Crystal, Symmetry, Functional, Average nearest-neighbor distance around Al (CN = 3) [Å], Average nearest-neighbor distance around Ga (CN = 3) [Å]
ordered Al0.5Ga0.5In3N3As, #8, r2SCAN+rVV10, 1.939, 2.032
Ba3AlGaGeSi, Cc, r²SCAN, 2.541, 2.554